Hg3 Mg2 S1 Se4 (R3m) by HSE06 → volume per atom 28 Å³ per atom